Simulation summary

- tricobalt tetraoxide (Co3O4) [Cmmm, orthorhombic], compare: structure: PBEsol against the same structure PBEsol energy relative to the lower-energy structure in its trial report 40 meV per atom